Computed values

compound, symmetry, case, functional, remark, Ti–P interatomic distance (4 closest P neighbours) [Å], spring constant along the Ti–P axis for each of the 4 nearest P atoms [eV/Å²]
zincblende GaP, F-43m, "titanium on the gallium site (TiGa), q = +1", GGA-PBEsol, "from a small supercell, whose images affect the defect strongly", 2.38, 8.1